Calculated properties

With TASK on r²SCAN geometries, we obtain for InAlP2 (P-4m2) with Sn on 3.12% of the Al sites (3.4×10²⁰ cm⁻³) (ordered alloy, periodic array of neutral dopants, at the undoped r2SCAN lattice, no spin-orbit coupling) (remark: not checked against measurements) a Sn character of the CBM of 1.3 % and a conduction band edge spin splitting (minority minus majority) of 0.010 eV.